First-principles data

Crystal & Space group & Case & Method & Remark & Result \\
\hline
threefold-coordinated Ga with a dangling bond, bonded to two Sb and one O, near the interface of Al2O3 on the Ga-terminated GaSb(001) surface & - & 0.2 Å into the GaSb from interface 1, the upper cation-terminated (001) face of GaSb against Al2O3, total charge 0, reaction: Ga• + HF → Ga-F + H & RPBE & one path at one site in one model; the released atom ends up bonded, not free; an end point may not be fully relaxed; the climb out of an intermediate well exceeds this barrier; a higher saddle may be missing; more than one step, with one saddle converged; the path dips below its start; the reactants have a lower arrangement; not checked against measurements & Ea,fwd 0.83 eV \\
ordered In0.5Al0.5P & P-4m2 & Mo_{In} center, chemical potentials referenced to the elemental phases & HSE06 & a hybrid suits this metal reservoir poorly; not checked against measurements & formation energy (EF = Eg/2) 2.13 eV; q minimizing the formation energy E_f(q) at EF = Eg/2 above the VBM 0.00 e; E_f(q = +1, EF = E_VBM) 1.05 eV; E_f(q = 0, EF = E_VBM) 2.13 eV; E_f(q = -1, EF = E_VBM) 4.03 eV \\
Si2N2O & Cmc21 & Al_{Si}-B_{Si} complex, charge +1, spin 3/2, about C1 symmetry, nucleus: N with 1 B at 1.66 Å and 2 Si at 1.81 to 1.82 Å, 2.58 Å from the atom with the most spin & r2SCAN on HSE06 geometries & - & CQ(¹⁴N) 2.94 MHz; N↑ − N↓ in the atom's Voronoi cell 0.699 electrons \\
amorphous In-Ga-Zn oxide (In:Ga:Zn = 1:3:6) & - & Ga atom (neighbours O at 1.81, 1.84, 1.86 and 1.90 Å; nearest metal Zn at 3.01 Å), defect-free, quenched sample 7 & HSE06 ΔSCF on r2SCAN geometries & not checked against measurements; a learned potential made the glass & ΔBE(Ga 2p) relative to the Ga mean in the defect-free film 0.09 eV \\
amorphous In-Ga-Zn oxide (In:Ga:Zn = 4:1:1) & - & O atom (bonded to 2 In and 1 Ga; to 3 In and 1 Ga without the defect; 3.48 Å from the defect) at an O vacancy holding one H (charge -1; as H on metal; the missing O was bonded to 4 In; nearest metals In at 1.8 Å, In at 2.1 Å, In at 2.5 Å, In at 2.5 Å and Ga at 3.4 Å) & HSE06 on r2SCAN geometries & such values missed their lab check; a learned potential made the glass; it may ionize in a larger cell; metals trap two of the electrons, and in HSE06 such forms are almost never as stable as charge +1 & ¹⁷O quadrupole coupling constant (C_Q) 4.05 MHz \\
initially bare α-MoO3(010), after replacing 0.8 O per nm² by S & - & simulation cell with a 1.29 nm² cross-section parallel to the surface & r2SCAN+rVV10 & the slab may be too thin & number of back bonds broken in the simulation cell 0 \\
a 6-atom Cu cluster on bare monoclinic WO3(001) & - & lowest form found, unreacted with the surface & rev-vdW-DF2 & the same calculation in r2SCAN+rVV10 missed its lab check & energy per atom to break the cluster up completely into isolated adatoms on the surface -0.35 eV; energy cost of splitting off one atom as an isolated adatom 0.16 eV; E/atom above the bulk metal 0.81 eV; binding energy per atom relative to free atoms (positive = bound) 2.79 eV; energy required to break up into separate 4- and 2-atom clusters on the surface 0.38 eV; energy required to break up into separate 3- and 3-atom clusters on the surface 0.21 eV \\
gaseous BCl2(NC4H8) & - & name: dichloro(pyrrolidino)borane & ωB97M-V//ωB97X-D3(BJ) & - & VIE 9.26 eV \\
cubic Y2O3 & - & Ge_{Y}-Hf_{Y} complex, most stable geometry for each charge state & r2SCAN & not checked against measurements & transition level ε(2-/-) measured from the VBM 4.34 eV; rate of change with pressure of ET − EV for the (-1/-2) level 25 meV/GPa; pressure coefficient of the depth of the (-1/-2) charge transition level below the conduction band edge 2 meV/GPa \\
fluorinated m-ZrO2(-111) with 18.0 F/nm² & - & reaction Zr* + 4 F* + 2 HCl(g) → Zr vacancy + ZrF2Cl2(g) + 2 HF(g) at a top Zr atom (originally bonded to 6 F; already out on the surface, 6.4 Å from its lattice site), surface: rebuilt, cell area: 1.33 nm² & RPBE//r2SCAN+rVV10 & r2SCAN+rVV10 missed its lab check on which materials etch; the surface has many rebuilt forms, and lower ones may exist; the surface is metastable, as it has a lower form & ΔE_rxn per atom removed (overall reaction) 1.38 eV \\
O vacancy near the interface of SiO2 on polar Al0.25Ga0.75N surfaces & - & within amorphous SiO2, 5.6 Å from interface 1 (Al0.25Ga0.75N (0001), metal face, against SiO2), 2 Si neighbours at the site & HSE06 & one site in one model; shallow levels aren't counted & stable charge state at the VBM of Al0.25Ga0.75N 2 e; charge state with the lowest formation energy for EF at the CBM of Al0.25Ga0.75N 0.00 e \\
indium gallium oxide (amorphous, 1 In per 5 Ga) & - & O atom (bonded to 3 Ga; 3.18 Å from the defect) at interstitial H (charge -1; as a hydroxyl; nearest metals Ga at 2.4 Å, In at 2.6 Å, Ga at 2.6 Å, Ga at 2.9 Å and In at 3.2 Å) & HSE06 on r2SCAN geometries & such values missed their lab check; a learned potential made the glass; metals trap two of the electrons, and in HSE06 such forms are almost never as stable as charge +1; includes a lasting rearrangement of the glass & ¹⁷O quadrupole coupling constant (C_Q) 6.79 MHz \\
indium gallium oxide (amorphous, 1 In per 2 Ga) & - & O atom (bonded to 2 In and 1 Ga; 2.83 Å from the defect) at an O vacancy (charge 0; the missing O was bonded to 3 Ga; nearest metals Ga at 1.5 Å, Ga at 1.6 Å, Ga at 2.6 Å, In at 3.1 Å and Ga at 3.4 Å) & LAK on r2SCAN geometries & such values missed their lab check; a learned potential made the glass & ¹⁷O quadrupole coupling constant (C_Q) 5.20 MHz \\
4H-SiC & - & Be_{Si}-Be_{Si} complex, 4H polytype, charge -1, spin 1/2, on the hexagonal site of Si and the hexagonal site of Si, about C1 symmetry, nucleus: Si with 4 C at 1.87 to 1.89 Å, 1.87 Å from the atom with the most spin & DD-PBE0 on HSE06 geometries & the isotropic part lacks core polarization & isotropic ²⁹Si hyperfine parameter A_iso 20.2 MHz; anisotropic ²⁹Si hyperfine constant b (A∥ = a + 2b) 0.49 MHz \\
additional silver atom in the amorphous Si2N2O matrix & - & lowest-energy site per supercell, averaged over supercells & r2SCAN+rVV10 on r2SCAN geometries & not checked against measurements; a learned potential made the glass; the guest binds to a flaw of the glass in some cells; a charge between them is left out, as it didn't stay on the guest & transition level ε(-/+) measured from the VBM 2.08 eV \\
(111) surface of germanium with one H atop every top-layer Ge atom & - & etch step (*Ge)GeBr3 + Br2(g) → *GeBr + GeBr4(g) (Br2 breaking the last Ge-Ge back bond; once the site has reacted with 2 HBr), simulation cell with a 1.25 nm² cross-section parallel to the surface & r2SCAN+rVV10 & - & zero-point energy change upon adsorption prior to reaction 0.01 eV; ZPE correction to the reaction energy (separated reactants → separated products) 0.01 eV \\
Si-N cleavage by aqueous HO2⁻ (O-O bond preserved) in a Si(CH3)2(NH2)-NHSiH3 cluster representing SiCN & - & 3 additional explicit H₂O, etchant at 1 mol L⁻¹, associative reaction path & r2SCAN-D4/SMD//B3LYP-D4 & this method missed its lab check; the change with temperature is unreliable; ωB97M-V's Si-N barriers are far below those from measured etch rates & log10 k (Eyring, per bond, k in s⁻¹, 80 °C, 1 M etchant) 1.4 \\
gallium zinc oxide (amorphous, 2 Ga per 1 Zn) & - & O atom (bonded to 3 Ga at 1.87 to 1.93 Å) (the higher in coupling of 2 such), quenched structure 6, no defects & HSE06 on r2SCAN geometries & such values missed their lab check; a learned potential made the glass & ¹⁷O quadrupole coupling constant (C_Q) 6.17 MHz \\
polar orthorhombic (Pca21) ZrO2 with La on 6.25% of the cation sites and Nb on 6.25% of the cation sites & - & (001) film at -2% biaxial strain, one quasi-random Zr28La2Nb2O64 cell, lowest unconstrained path found for polarization reversal in 32 formula units & PBEsol & not checked against measurements & polarization reversal barrier 14.9 meV per formula unit \\
Mg at the Σ9 (114)[1-10] symmetric tilt grain boundary in fcc Rh & - & substituting for Rh 1.1 Å from the boundary plane, one solute atom per 1.23 nm² & r2SCAN & this method missed its lab check & segregation energy ΔE_seg from a bulk Rh substitutional site (negative if bound) -0.30 eV \\
AlN(0001) surface with three F atoms per four surface Al atoms & - & C atom (bonded to H and 2 C; C-C 1.41 Å; one of 4 alike) of intact adsorbed aniline, areal coverage of 1.00 per square nanometer & HSE06 ΔSCF on r2SCAN+rVV10 geometries & its lab check passed, but had no case like this; the slab has an unscreened polarization field; the slab's own field lowers the top's lines by roughly 0.55 eV against the substrate's; a bond of the surface opens & C 1s binding energy (referenced to the vacuum level of the adsorbate-free surface, calibrated to one measured line) 291.32 eV \\
polar o-ZrO2 co-doped on the cation sublattice with Si (3.12%) and Sn (3.12%) & - & fully relaxed (zero stress), one Zr30SiSnO64 SQS realization, single ferroelectric domain, Voigt axes 1 ∥ long lattice vector and 3 ∥ P counted from fluorite & LDA & not checked against measurements & piezoelectric tensor component e33 -2.09 C m⁻²; piezoelectric tensor component e31 -1.89 C m⁻²; piezoelectric tensor component e32 -2.04 C m⁻²; piezoelectric tensor component e15 -0.30 C m⁻²; piezoelectric tensor component e24 0.92 C m⁻² \\
oxidation of the Si-H bond in the SiGe cluster model Si(GeH3)(SiH3)2-H by aqueous peracetic acid & - & microsolvated by 3 additional waters, 1 mol/L etchant, concerted oxidation & PBE0-D3(BJ)/SMD//B3LYP-D4 & this method missed its lab check & activation Gibbs energy ΔG‡ with respect to separated reactants, Si–O and H–O bonds forming, Si–H and O–O bonds breaking, H transfer, 25 °C 125.2 kJ mol⁻¹ \\
amorphous In-Ga-Zn-O (In:Ga:Zn = 1:3:2) & - & O atom (bonded to 2 Ga and 1 Zn; 3.33 Å from the defect) at an O vacancy holding one H (charge -1; as H on metal; the missing O was bonded to 2 Ga and 1 Zn; nearest metals Ga at 1.5 Å, Ga at 1.7 Å, Zn at 2.3 Å, Ga at 3.2 Å and Ga at 3.3 Å) & HSE06 on r2SCAN geometries & such values missed their lab check; a learned potential made the glass; metals trap two of the electrons, and in HSE06 such forms are almost never as stable as charge +1 & ¹⁷O quadrupole coupling constant (C_Q) 4.62 MHz \\